crystal	symmetry	theory	result
Zr₆BCl₁₄	Cmce	r²SCAN	elastic constant (C11) 49.7 GPa; elastic constant (C12) 8.4 GPa; elastic constant (C13) 17.6 GPa; elastic constant (C22) 38.0 GPa; elastic constant (C23) 19.2 GPa; elastic constant (C33) 42.7 GPa
V₂MnGe	Ama2	r²SCAN	elastic constant (C11) 285 GPa; elastic constant (C12) 53.1 GPa; elastic constant (C13) 53.9 GPa; elastic constant (C22) 277 GPa; elastic constant (C23) 92.8 GPa; elastic constant (C33) 280 GPa
MgGaTiO₄	P4₁22	r2SCAN+U	elastic constant (C11) 324 GPa; elastic constant (C12) 98.5 GPa; elastic constant (C13) 139 GPa; elastic constant (C33) 287 GPa; elastic constant (C44) 101 GPa; elastic constant (C66) 66.3 GPa
BaCaSnSb₂	Cmc2₁	r2SCAN+rVV10	elastic constant (C11) 59.8 GPa; elastic constant (C12) 29.8 GPa; elastic constant (C13) 25.9 GPa; elastic constant (C22) 51.7 GPa; elastic constant (C23) 18.5 GPa; elastic constant (C33) 41.7 GPa
CoPtSe₄	C2/m	r2SCAN+rVV10	elastic constant (C11) 76.2 GPa; elastic constant (C12) 48.9 GPa; elastic constant (C13) 48.1 GPa; elastic constant (C22) 172 GPa; elastic constant (C23) 49.0 GPa; elastic constant (C33) 142 GPa
C6H17NO2P2	P-1	r2SCAN+rVV10	elastic constant (C44) 7.0 GPa; elastic constant (C55) 9.3 GPa; elastic constant (C66) 8.9 GPa; elastic constant (C14) 0.1 GPa; elastic constant (C15) 0.8 GPa; elastic constant (C16) -1.7 GPa
ZnRhSnS₄	Imma	r²SCAN	elastic constant (C11) 119 GPa; elastic constant (C12) 46.3 GPa; elastic constant (C13) 74.2 GPa; elastic constant (C22) 145 GPa; elastic constant (C23) 71.6 GPa; elastic constant (C33) 115 GPa
La₄Pd₃Al	Pmm2	r²SCAN	elastic constant (C11) 76.9 GPa; elastic constant (C12) 49.5 GPa; elastic constant (C13) 49.0 GPa; elastic constant (C22) 81.0 GPa; elastic constant (C23) 53.2 GPa; elastic constant (C33) 72.4 GPa
C10H8Cl2N2S2Sn	C2/c	r2SCAN+rVV10	elastic constant (C46) -4.0 GPa
Y₆CoBr₁₀	P1̄	r2SCAN+rVV10	elastic constant (C24) 0.1 GPa; elastic constant (C25) -0.9 GPa; elastic constant (C26) -7.9 GPa; elastic constant (C34) -9.6 GPa; elastic constant (C35) -6.1 GPa; elastic constant (C36) 1.4 GPa
LiSCN	Pnma	r²SCAN	elastic constant (C11) 31.2 GPa; elastic constant (C12) 15.9 GPa; elastic constant (C13) 16.7 GPa; elastic constant (C22) 43.0 GPa; elastic constant (C23) 9.5 GPa; elastic constant (C33) 47.4 GPa
LaAu₈Al₂	P1̄	r²SCAN	elastic constant (C45) -1.7 GPa; elastic constant (C46) 4.3 GPa; elastic constant (C56) 5.9 GPa
Ir₇Sn₄B₃	P6₃/m	r²SCAN	elastic constant (C11) 345 GPa; elastic constant (C12) 148 GPa; elastic constant (C13) 122 GPa; elastic constant (C33) 471 GPa; elastic constant (C44) 52.9 GPa
Pb₃Zr₂TiO₉	Cm	r²SCAN	elastic constant (C46) 11.5 GPa
KC₆O₃NH₂Cl₂	P1̄	r2SCAN+rVV10	elastic constant (C45) 4.7 GPa; elastic constant (C46) 0.1 GPa; elastic constant (C56) 0.5 GPa
Ba₂NiRh₂	Immm	r²SCAN	elastic constant (C11) 110 GPa; elastic constant (C12) 70.2 GPa; elastic constant (C13) 28.4 GPa; elastic constant (C22) 114 GPa; elastic constant (C23) 49.7 GPa; elastic constant (C33) 79.8 GPa